DD-PBE0 predicts that oxygen interstitial (O_i) in a-InGaZnO4 quenched at a rate of 3 K/ps (peroxide site, bond lengths at q = 0: O(1)–Ga 1.92 Å, O(1)–In 2.22 Å, O(2)–Ga 1.94 Å, O(2)–In 2.14 Å) (remark: a learned potential made the glass; not checked against measurements, and a related check on crystals missed; a single hole may be bound too weakly; one site in one model) has a (0/1−) thermodynamic transition level below the conduction band edge of 0.67 eV, a (1−/2−) thermodynamic transition level below the conduction band edge of 1.38 eV, a (0/1−) thermodynamic transition level above the valence band edge of 2.84 eV and a (1−/2−) thermodynamic transition level above the valence band edge of 2.13 eV.